DFT results

optB86b-vdW predicts that SrAuZn3 [I4mm] (remark: doubtful: it includes the strain energy of another functional's geometry) has a formation enthalpy of -0.40 eV/atom. HISS predicts that BaSSe2 [P-42_1m, No. 113] (uniaxially strained by -3% along [100]) has a V/N of 27.6 Å^3/atom. DFT (PBEsol) gives As2SeTh2 [P-3m1, No. 164] a formation enthalpy of -1.21 eV/atom. HSE06 hybrid DFT gives As2AuBa2In [P-6m2, No. 187] a theoretical bandgap of 0.00 eV. HSE06 hybrid DFT predicts that Cu3IrMg6Rh2 [C2/m, No. 12] has a V/N of 15.0 Å^3/atom. LAK predicts that Mo5VW2 [I4/mmm, No. 139] has a density of states N(E) averaged over approximately EF ± 0.2 eV of 0.441 states/eV per atom. HSE06 hybrid DFT gives C2Zr3 [P-3m1, No. 164] (-0.75% equibiaxial strain in (11-20)) a density of states N(E) averaged over approximately EF ± 0.2 eV of 0.423 states/eV per atom, an E_strain of 1.787 meV atom⁻¹ and a ⟨σ∥⟩ (tension positive) of -2.466 GPa. DFT (PBEsol) predicts that Ga2LaZr2 [I4/mmm, No. 139] has a density of states N(E) averaged over approximately EF ± 0.2 eV of 1.131 states/eV per atom, an intraband plasma frequency ωp (isotropic average) of 4.305 eV, an unscreened plasma energy in the basal plane of 4.168 eV, an intraband plasma frequency ωp (E ∥ c) of 4.566 eV, a bulk resistivity × MFP, directional mean of 10.54 10⁻¹⁶ Ω m² and an in-plane ρ0 × λ (⊥ c) of 10.72 10⁻¹⁶ Ω m². DFT (PBEsol) gives Hf2La2O7 [C2/m, No. 12] (remark: without LO-TO splitting) an ω_max(Γ) of 789 1/cm. When Hf2La2O7 (pyrochlore, Fd-3m) is measured, the highest zone-centre phonon is 755 cm⁻¹ (powder, highest Raman-active mode, F2g, Raman spectroscopy). DFT (PBEsol) gives MgN2Zr [R-3m, No. 166] (-1% equibiaxial strain in (0001)) a lowest zone-centre optic mode frequency (negative when imaginary) of 173.1 1/cm, a directionally averaged lattice thermal conductivity κL at 300 K of 20.39 W/m·K, a phonon thermal conductivity κph in the plane normal to c at 300 K of 23.82 W/m·K, a κph ∥ c at 300 K of 13.54 W/m·K and a κl,avg (300 K, no isotope scattering) of 21.36 W/m·K. DFT (PBEsol) gives LaSTe3Tl2Y [Pm, No. 6] (remark: doubtful) a static dielectric constant of 20.9. HSE06 hybrid DFT gives LaSbS2F2 [Pmn21] a theoretical smallest direct gap of 2.588 eV. PET-MAD-S 1.6 (machine-learned potential) predicts that CGePb2 [P3m1, No. 156] has a second-order elastic constant C44 of 20.62 GPa, a Poisson's ratio from the Hill-averaged bulk and shear moduli of 0.314, a polycrystalline longitudinal sound velocity of 3.246 km/s, a polycrystalline shear wave velocity of 1.691 km/s and a Debye temperature derived from elastic moduli of 191.8 K. r2SCAN meta-GGA predicts that Al4FeMn3 [P4/mmm, No. 123] (+3% equibiaxial strain in (110), other strain components zero) (remark: doubtful: the cell isn't fully relaxed) has a density of states N(E) averaged over approximately EF ± 0.2 eV of 0.739 states/eV per atom, a spin polarization around the Fermi energy of -34.57 %, a highest spin moment of any atom of 3.203 μB, an E_strain of 33.45 meV atom⁻¹ and a ⟨σ∥⟩ (tension positive) of 3.226 GPa. HSEsol predicts that Al2Co3Nb [P4/mmm, No. 123] (P = 20 GPa) has a density of states N(E) averaged over approximately EF ± 0.2 eV of 0.285 states/eV per atom. PET-OMat-S (machine-learned potential) gives Hg3Te4Zn [Amm2, No. 38] a V/N of 35.0 Å^3/atom.